Crystal, Space group, Functional, Tuned share of exact exchange at short range [%], Spread of the Wannier function that it's tuned on [Å²]
HgP₂, "P3̄m1, no. 164", an optimally tuned hybrid (PBE-based), 35.4, 4.29
Tl2Te3, C2/c, an optimally tuned hybrid (PBE-based), 19.1, 6.26
pyrite PtP₂, -, an optimally tuned hybrid (PBE-based), 15.4, 4.19
Pt₂AgSe₄, "P2/m, no. 10", an optimally tuned hybrid (PBE-based), 23.1, 2.64
AlCd₂AgSe₄, "I4̄2m, no. 121", an optimally tuned hybrid (PBE-based), 35.2, 2.80
beta-NbON, -, an optimally tuned hybrid (PBE-based), 11.6, 2.04
AgZn2InSe4, I-42m, an optimally tuned hybrid (PBE-based), 32.3, 2.73
La3AlTe6, Cmc21, an optimally tuned hybrid (PBE-based), 33.1, 3.86
CdSe, P63mc, an optimally tuned hybrid (PBE-based), 35.5, 2.97
RbCaZrF7, Cmcm, an optimally tuned hybrid (PBE-based), 44.1, 0.58
pyrochlore Y2Ge2O7, Fd-3m, an optimally tuned hybrid (PBE-based), 26.3, 1.01
AlCu₂BSe₄, "I4̄, no. 82", an optimally tuned hybrid (PBE-based), 26.2, 3.66
Ag2HgSiSe4, I-4, an optimally tuned hybrid (PBE-based), 30.9, 2.40
AlZn₂CuTe₄, "I4̄2m, no. 121", an optimally tuned hybrid (PBE-based), 34.1, 3.41
TaZn₂N₃, "Cmc2₁, no. 36", an optimally tuned hybrid (PBE-based), 19.0, 1.79
MgAg₂GeS₄, "Pc, no. 7", an optimally tuned hybrid (PBE-based), 30.4, 2.08
BeZn₃Se₄, "P4̄3m, no. 215", an optimally tuned hybrid (PBE-based), 34.5, 2.95
HfZnO₃, "R3̄c, no. 167", an optimally tuned hybrid (PBE-based), 26.4, 1.05
SrSnGeO5, C2/c, an optimally tuned hybrid (PBE-based), 26.9, 0.95
ZrY₂O₅, "C2/c, no. 15", an optimally tuned hybrid (PBE-based), 25.4, 1.18
GeSi₇, "P4̄3m, no. 215", an optimally tuned hybrid (PBE-based), 20.6, 2.13
InMg₂AgSe₄, "Cm, no. 8", an optimally tuned hybrid (PBE-based), 33.2, 2.39
Sn₂CdMgAs₄, "I4̄, no. 82", an optimally tuned hybrid (PBE-based), 25.3, 3.56
AuAsS, "Pca2₁, no. 29", an optimally tuned hybrid (PBE-based), 21.2, 3.79
GaMgF₅, "C2/c, no. 15", an optimally tuned hybrid (PBE-based), 45.3, 0.57
Zr₃Ca₂O₈, "C2/m, no. 12", an optimally tuned hybrid (PBE-based), 26.2, 1.12
TiCu₂Se₃, "C2/m, no. 12", an optimally tuned hybrid (PBE-based), 27.0, 2.49
TlBSe₃, "Cc, no. 9", an optimally tuned hybrid (PBE-based), 28.8, 2.59
HgMgTe₂, "I4̄2d, no. 122", an optimally tuned hybrid (PBE-based), 31.2, 9.57
ScAuO₂, "P6₃/mmc, no. 194", an optimally tuned hybrid (PBE-based), 31.8, 1.33
X2-Y₂SiO₅, -, an optimally tuned hybrid (PBE-based), 28.4, 1.32
ZnAl2GeN4, I-42m, an optimally tuned hybrid (PBE-based), 24.1, 1.62